First-principles data

Task: estimate the r2SCAN molecular dynamics result for the recoil ejection of GaF2 from the surface of reconstructed a-InGaZnO$_4$ surface with OH, further modified with 6.9 HF per nm² (single 11.92 eV recoil event, entire GaF$_2$ fragment knocked perpendicularly away from the surface, initially held by 2 Ga–O bonds with its Ga atom 1.08 Å lower than the highest atom, lateral cell area 1.16 nm², 0 K) (remark: a learned potential made the glass).
Answer: sum of the sphere-projected local magnetic moments on the GaF$_2$ at 151.3 fs 0.57 Bohr magnetons